Calculated properties

formula & symmetry & case & method & energy relative to the unstrained cell [meV/atom] & uniaxial stress, positive in tension [GPa] \\
\hline
alpha-quartz silica & P3$_{2}$21, trigonal & uniaxially strained by -2% along [0001] & GGA-PBEsol & 1.737 & -1.850 \\